Calculated properties

SevenNet-l3i5 (machine-learned potential) run on Sc2TiSiO7 in Cm finished: volume per atom = 12.6 Å^3/atom